CdI2-type PdTe2 (under uniaxial strain of -2.25% in the [0001] direction) was studied in PET-OMat-S (machine-learned potential), where its lowest q = 0 optical phonon frequency ν_opt (minus sign if imaginary) equals 69.90 cm-1.